Computed values

formula & functional & remark & result \\
\hline
gas-phase reaction AsH2(nPr) → AsH3 + propene & transition-state theory on r2SCAN-D4//PBE0-D3(BJ) & not checked against measurements & log10 of the high-pressure-limit rate constant in s⁻¹ at 200 °C -13.0; log10 of the high-pressure-limit rate constant in s⁻¹ at 300 °C -8.3; log10 of the high-pressure-limit rate constant in s⁻¹ at 400 °C -5.0 \\
surface reaction Ta(NH₃)Br(ads) → Ta(HBr)(NH₂)(ads) on N-terminated ε-TaN(10-11) & rev-vdW-DF2 & this method missed its lab check & transition-state energy relative to the adsorbed reactant 1.98 eV \\